DFT results

Compound  Space group  Case  Functional  Remark  Result
wurtzite gallium nitride  -  N-site F, neutral, F relaxed off the site, like an interstitial beside a vacancy  r²SCAN  rough, as an atom is too loosely held to be harmonic  on-site force constant of F (softest direction) 2.9 eV/Å²; on-site force constant of F (intermediate direction) 7.0 eV/Å²; on-site force constant of F (stiffest direction) 13.2 eV/Å²
Ru(0001) with Mg in a quarter of its top layer  -  -  RPBE  the added element's arrangement is assumed  work function 4.31 eV
amorphous Ga-Zn oxide (Ga:Zn = 2:1)  -  O atom (bonded to 1 Ga and 2 Zn; 3.40 Å from the defect) at an O vacancy holding one H (charge -1; as H on metal; the missing O was bonded to 3 Ga; nearest metals Ga at 1.4 Å, Ga at 1.6 Å, Ga at 2.2 Å, Ga at 3.4 Å and Zn at 3.4 Å)  HSE06 on r2SCAN geometries  such values missed their lab check; a learned potential made the glass; metals trap two of the electrons, and in HSE06 such forms are almost never as stable as charge +1  quadrupole coupling C_Q of ¹⁷O -4.04 MHz
amorphous form of InGaZnO4  -  In atom (bonded to 5 O and 1 H; to 6 O without the defect; 2.28 Å from the defect) at an O vacancy holding one H (charge +1; as H on metal; the missing O was bonded to 1 In, 2 Ga and 1 Zn; nearest metals Ga at 1.8 Å, Zn at 2.1 Å, In at 2.3 Å, Ga at 2.3 Å and Ga at 3.4 Å)  LAK on r2SCAN geometries  such values missed their lab check, which had only other elements; a learned potential made the glass; the sign means little, as η is near 1  quadrupole coupling C_Q of ¹¹⁵In 250 MHz
oxygen vacancy in amorphous Ga2O3  -  180-atom sample no. 2  HISS  a learned potential made the glass; not checked against measurements  transition level below conduction band (+2/0, between each charge's most stable site) 0.69 eV
a-InZnO (In:Zn = 1:3)  -  Zn atom (bonded to 4 O; 3.12 Å from the defect) at interstitial H (charge +1; as a hydroxyl; nearest metals Zn at 2.3 Å, Zn at 2.4 Å, Zn at 2.4 Å, Zn at 2.6 Å and Zn at 2.6 Å)  r²SCAN  not checked against measurements; a learned potential made the glass; without the cell's charged background, about 0.2 eV higher per unit of positive charge; with the core hole its sign may differ  initial-state Zn 1s binding-energy shift (relative to its element's mean in the defect-free film) -0.02 eV; initial-state Zn 1s binding-energy shift (relative to the same atom without the defect) 0.06 eV
solution reaction HCl + Sn(OH)2(CH3)(OSn(OH)3) → Sn(OH)3(CH3) + SnCl(OH)3 (solvent: water)  -  undissociated molecules at 1 mol/L in pure water, no explicit solvent  LC-ωPBE-D3(BJ)/SMD//B3LYP-D4  checked against only a few measurements  Gibbs energy of reaction at 25 °C -58.3 kJ/mol
rutile-phase TiO2 containing 1 Mg in place of Ti and 1 vacant O site per 8 formula units  -  lowest arrangement found, (110) film clamped to the lattice of RuO2, space group P1  GGA-PBEsol  not checked against measurements; for one orientation of the dopants  strain energy relative to the stress-free cell 56.3 meV per formula unit; mean in-plane stress (positive if tensile) 0.0 GPa; strain imposed on the film's plane through the basal lattice constant (positive if tensile) -3.11 %; strain imposed on the film's plane through lattice constant c (positive if tensile) 4.05 %
the gas-phase dissociative ionization e⁻ + InMe2(NHtBu) → InMe(NHtBu) + CH3⁺ + 2 e⁻  -  -  r2SCAN-D4//ωB97X-D3(BJ)  not checked against measurements  thermochemical threshold energy at 0 K 12.59 eV
Si(100)-2×1:H, with a single H on every dimer atom  -  reaction B2H6 → B2H5* + H* (opening one of the surface's Si-Si bonds), 1.18 nm² cell, gas at 10 Pa  transition-state theory on rev-vdW-DF2//r2SCAN+rVV10  this method missed its lab check on sticking probabilities; a lower path may exist; with estimated vibrations  log10 of the rate constant of the reaction from the adsorbed state in s⁻¹ (250 °C) -13.8
reaction Mo((CH3)3CNH)((CH3)3CN)(NH2)* → Mo((CH3)3CN)2(NH2)* + H* on Mo/N-terminated β-Mo2N(001)  -  -  RPBE//rev-vdW-DF2  the program warned about an electronic state; the barrier may be too low, as DFT didn't follow the whole path  activation barrier from the adsorbed reactant 0.71 eV
interstitial hydrogen beneath the stepped Mo(321) surface  -  the most weakly bound atom of an adsorbed layer of 14.4 H atoms/nm² (8 per cell), with the others left on the surface, most stable site up to 2.15 Å deep  r2SCAN+rVV10 on rescaled rev-vdW-DF2 geometries  the same calculation in rev-vdW-DF2 missed its lab check on pure metals  energy relative to H on the surface 0.87 eV
decomposition of surface-bound SiFN(CH3)2 to surface-bound N(CH3)2 and SiF on silicon-terminated tetragonal MoSi2(112)  -  -  RPBE//rev-vdW-DF2  the surface itself rearranges  activation barrier from the adsorbed reactant 0.01 eV
reaction Ta((CH3)3CN)(N(CH3)2)* → Ta((CH3)3CN)* + N(CH3)2* on N-terminated ε-TaN(10-11)  -  -  RPBE//rev-vdW-DF2  only an estimate, as no saddle converged  activation barrier from the adsorbed reactant 0.56 eV
bare Al(110)  -  recoil ejection of Al from the surface, kick along the outward normal to the Al atom, which has 7 Al-Al bonds to the surface and is outermost, 0.90 nm² cell at 0 K  r²SCAN  -  mean length of its Al-Al bonds to the surface (before the kick) 2.78 Å; Bader charge of the kicked Al (before the kick) -0.13 e; mean Bader charge of the Al bonded to it (before the kick) 0.04 e
gas-phase NHF2 fragmenting into NF2 and atomic hydrogen  -  -  CCSD(T)//ωB97X-D3(BJ)  not checked against measurements  bond dissociation energy at 0 K 3.12 eV
ordered Ge0.25Si0.75  P-4m2, tetragonal  Ge-site Br, an ordered alloy  r²SCAN  -  distance from the Br atom to its nearest neighbour, Si (charge 0) 2.56 Å; displacement of the Br atom from the lattice site (charge 0) 0.48 Å
F-terminated amorphous HfO2 (6.7 F nm⁻²)  -  reaction F* + BuSH → SBu* + HF (BuSH = butanethiol), 1.19 nm² cell, gas at 10 Pa  transition-state theory on r2SCAN+rVV10  this method missed its lab check on sticking probabilities; includes a rearrangement of the surface; one patch of a glass that a learned potential made; other bonds change too; the slab has a lower form  log10 of the net rate per site in s⁻¹, ignoring competing reactions (150 °C) -7.2; log10 of the net rate per site in s⁻¹, ignoring competing reactions (250 °C) -4.2; log10 of the net rate per site in s⁻¹, ignoring competing reactions (350 °C) -3.3; log10 of the net rate per site in s⁻¹, ignoring competing reactions (450 °C) -2.7
a-SiO2 (4.1 OH/nm²)  -  reaction O-H* + Si(OH)(OtBu)3 → O-Si(OH)(OtBu)2* + tBuOH (Si(OH)(OtBu)3 = tris(tert-butoxy)(hydroxy)silane), 1.45 nm² cell, gas at 10 Pa  transition-state theory on ωB97M-V//r2SCAN+rVV10  r2SCAN+rVV10 missed its lab check on sticking probabilities; one patch of a glass that a learned potential made; the slab has a lower form; with estimated vibrations  log10 of the net rate per site in s⁻¹, ignoring competing reactions (150 °C) -5.5; log10 of the net rate per site in s⁻¹, ignoring competing reactions (250 °C) -3.7; log10 of the net rate per site in s⁻¹, ignoring competing reactions (350 °C) -3.8; log10 of the net rate per site in s⁻¹, ignoring competing reactions (450 °C) -3.9
gaseous IrCp(OH2)  -  name: aqua(cyclopentadienyl)iridium  PBE0-D3(BJ)//ωB97X-D3(BJ)  not checked against measurements; a ground state's spin is unsure  vertical ionization energy 5.90 eV; adiabatic ionization energy 5.67 eV; vertical electron affinity 0.35 eV; adiabatic electron affinity (the anion is in loosely held pieces) 0.72 eV
NH2/NH-terminated a-Si3N4 (4.3 NH2 nm⁻², 4.3 NH nm⁻²)  -  etch step (*N)3Si(NH2) + HF(g) + H2O(g) → (*N)2SiF(NH2) + *NH + H2O(g) (HF breaking the Si-N back bond, with H2O as the proton's relay), at the Si that starts bonded to N at 1.72, N at 1.75, N at 1.77 and N at 1.77 Å, whose 1.77 Å bond breaks, 1.16 nm² cell  r2SCAN+rVV10  one patch of a glass that a learned potential made; one site of one small amorphous model; the surface is metastable, as it has a lower form  highest occupied level of the slab (before the step, relative to vacuum) -4.52 eV; lowest unoccupied level of the slab (before the step, relative to vacuum) -0.78 eV
otherwise clean Ge(001)-2×1  -  reaction SiH2Cl* → SiH2* + Cl* (decomposition of an adsorbed fragment; the group's Cl moves to a surface Ge atom that is three or more bonds from its site, and its Si atom bonds to a surface Ge atom that is two bonds from its site) at the two atoms of one dimer (Ge-SiH2Cl and Sn-Cl), 2.56 nm² cell  transition-state theory on r2SCAN+rVV10  this method missed its lab check on barriers; a higher saddle may lie on the way; a lower path may exist; a state with two lone dangling bonds may have a lower, spin-polarized form; other bonds change too  log10 of the rate constant of crossing the barrier in s⁻¹ (300 °C) 1.7; log10 of the rate constant of crossing the barrier in s⁻¹ (400 °C) 3.2; log10 of the rate constant of crossing the barrier in s⁻¹ (500 °C) 4.4
amorphous indium gallium zinc oxide with an atomic ratio of In:Ga:Zn = 10:1:1  -  O atom (bonded to 3 In and 1 Zn; 3.60 Å from the defect) at an O vacancy (charge 0; the missing O was bonded to 3 In; nearest metals In at 1.7 Å, In at 2.1 Å, In at 2.1 Å, In at 3.1 Å and In at 3.6 Å)  r²SCAN  such values missed their lab check; a learned potential made the glass  quadrupole coupling C_Q of ¹⁷O 3.76 MHz; field-gradient asymmetry η 0.34
one Ru adatom on the Cu(100) surface biaxially compressed by 3%  -  -  transition-state theory on RPBE with r2SCAN+rVV10's prefactor  not checked against measurements  rate per path of hopping in the easiest direction (25 °C) 5.0 s⁻¹; rate per path of hopping in the easiest direction (100 °C) 1200 s⁻¹; rate per path of hopping in the easiest direction (250 °C) 640000 s⁻¹; rate per path of hopping in the easiest direction (400 °C) 2.1e+07 s⁻¹